Calculated properties

DFT-PBEsol run on α-cristobalite SiO₂(101) with a single-silanol density of 4.9 nm⁻², band of the Si-O stretch of OH bonded to Si (mixed with the motion of the slab's own bonds; the lower in wavenumber of 2 such; one mode per cell) at the reacting site after the step O-SiMe3* + AlMe2(OiPr) → O-AlMe(OiPr)* + SiMe4 (earlier: SiMe3(NMe2) binds at O-H and loses NMe2 as HNMe2), supercell cross-section 1.6 nm² (remark: such values missed their lab check in r2SCAN+rVV10; the product may have lower forms) finished: ω_harm = 900 1/cm